Calculated properties

1. Cl substituting for Si at the (101) twin boundary in C54 TiSi2, one solute atom per 0.80 nm², with a the shortest axis and c the longest: DFT-r2SCAN (remark: not checked against measurements) segregation energy from a substitutional site in bulk TiSi2 (negative if bound) (most stable site) 0.05 eV